Task: estimate the r2SCAN+U+rVV10 result for TiBr2 (P63mc).
Answer: TN 21 K and TMF 49 K